1. antipolar Pbca Hf$_{0.5}$Zr$_{0.5}$O$_{2}$ (100) slab in vacuum (6 cation layers), indexed with a = 10.0 Å, b = 5.2 Å, c = 5.1 Å, alternating Hf/Zr layers, coverage of 2 HF per 27 Å² surface cell on each side: HSE06 on r2SCAN+rVV10 geometries (remark: not checked against measurements; the bare film is only metastable) energy change from the bare film (per HF taken up, negative if favorable) -2.202 eV